{"formula": "ScBN2", "sg": "C2/m, No. 12", "xc": "DFT-PBE", "average B-site bond length (6 nearest neighbors) [Å]": 1.914}
{"formula": "Sc4BN5", "sg": "C2/m", "xc": "DFT-PBEsol", "average B-site bond length (6 nearest neighbors) [Å]": 2.077}
{"formula": "ScInBN3", "sg": "C2/m, No. 12", "xc": "DFT (LDA)", "average B-site bond length (6 nearest neighbors) [Å]": 2.144}
{"formula": "Sc3B2N5", "sg": "C2/m", "xc": "DFT-PBE", "average B-site bond length (6 nearest neighbors) [Å]": 1.934}
{"formula": "Sc5B2N7", "sg": "C2/m, No. 12", "xc": "DFT-PBEsol", "average B-site bond length (6 nearest neighbors) [Å]": 2.116}
{"formula": "Sc2InBN4", "sg": "P2/m, No. 10", "xc": "DFT-PBEsol", "average B-site bond length (6 nearest neighbors) [Å]": 2.565}